DFT results

Ga on In's site in wurtzite InN in P63mc (neutral) was studied in DFT-r2SCAN, where its distance from Ga to N (the 4 nearest N) equals 2.00 Å and its stretching force constant between Ga and N (the 4 nearest N) equals 5.8 eV/Å².